Computed values

PtAuAgZn [P4mm, no. 99]; HSE06; calculated energy gap: 0.0 eV
NbPd<sub>6</sub>Sb [P4/mmm, no. 123]; HSEsol; cell volume per atom: 15 Å³/atom
Ca<sub>2</sub>RuAgO<sub>6</sub> [R3, no. 146], Sr-for-Ca substitution (site 1 of 2), 1 out of 14; MS-B86bl; total spin moment m<sub>s</sub> of the cell: 7 μ_B; highest spin magnetic moment among all atomic sites: 1.408 μ_B
Ga2AlAsTe2S [Cm]; r2SCAN; v<sub>t</sub> (polycrystal): 2.355 km s⁻¹; θ<sub>D</sub> from elastic constants: 258.5 K
Ti4CoGe3 [I4/mcm]; r2SCAN; density of states within about 0.4 eV of the Fermi energy: 0.904 states/eV per atom
Ba6SbAsCl2Br4 [I4/mmm, tetragonal]; PBEsol; formation energy: -2.0 eV per atom
L10 TaIr(110) slab, 10.1 Å thick layer; LDA; calculated energy gap: 0.0 eV
layered LiMoO<sub>2</sub>(10-10) slab [R-3m, no. 166], 6.4 Å thick layer; BEEF-vdW (remark: doubtful: it includes the strain energy of another functional's geometry); surface energy γ: 1.8 J/m2
NaBC [P-6m2, no. 187]; HSEsol; bulk elastic modulus: 147 GPa
Ni3Al8 [C2/m], neutral Ni vacancy (next to 12 Al), 33-atom cell, Al-rich; HSE06 (remark: doubtful: it includes the strain energy of another functional's geometry); formation energy: 0.4 eV
LaRhPtAl2 [P4/nmm], (100) surface, 4.3 Å film; PBEsol; density of states within about 0.2 eV of the Fermi energy: 0.531 states/eV per atom
Rb<sub>6</sub>Te<sub>5</sub>Se [P31m, no. 157]; PBEsol+D3(BJ) (remark: doubtful: it includes the strain energy of another functional's geometry); formation energy: -0.8 eV per atom
Ru<sub>3</sub>Co<sub>3</sub>Rh<sub>2</sub> [Pmm2, no. 25]; BEEF-vdW (remark: doubtful: it includes the strain energy of another functional's geometry); formation energy: 0.1 eV per atom
Ti<sub>2</sub>GeO<sub>6</sub> [C222, no. 21]; rigid-ion Morse (force field); θ<sub>D</sub> from elastic constants: 338.6 K
Ca<sub>2</sub>MgCu<sub>2</sub> [P-3m1, no. 164]; r²SCAN+rVV10; density of states within about 0.4 eV of the Fermi energy: 0.632 states/eV per atom
Ti<sub>4</sub>FeRh [P4/mmm, no. 123]; HSE06; calculated energy gap: 0.0 eV
V5Si3 [I4/mcm], (101) surface, 8.4 Å film; HSEsol; WF: 4.4 eV
Pt2ZnSi2 [C2/m], (110) surface, 16.5 Å film; r2SCAN; WF: 4.9 eV
Ta<sub>4</sub>Nb<sub>2</sub>TiC<sub>7</sub> [Cm, no. 8], neutral vacancy on the Nb sublattice (site 1 of 2), 42-atom simulation cell, with respect to the elemental phases; r²SCAN-L (remark: doubtful: it includes the strain energy of another functional's geometry); formation energy: 3.4 eV
As2OSeS [C2/m, monoclinic]; SevenNet-0+D3(BJ) (machine-learned potential); cell volume per atom: 20 Å³/atom
CaVB<sub>4</sub>(11-20) slab [P6/mmm, no. 191], 9.1 Å thick layer; BEEF-vdW; density of states within about 0.2 eV of the Fermi energy: 0.355 states/eV per atom
MgPt<sub>2</sub>Ga [P6<sub>3</sub>/mmc, no. 194], neutral vacancy on the Ga sublattice, 32 atoms per supercell; r2SCAN; density of states within about 0.4 eV of the Fermi energy: 0.373 states/eV per atom
chalcopyrite ZnSnAs<sub>2</sub> [I-42d, no. 122], Co-for-Zn substitution, 1 out of 10; r2SCAN; total spin moment m<sub>s</sub> of the cell: 3 μ_B; highest spin magnetic moment among all atomic sites: 2.192 μ_B
Sc<sub>3</sub>GeTe<sub>2</sub>(001) slab [Fddd, no. 70], 12.0 Å thick layer; HSE06 (remark: doubtful: it includes the strain energy of another functional's geometry); surface energy γ: 1.4 J/m2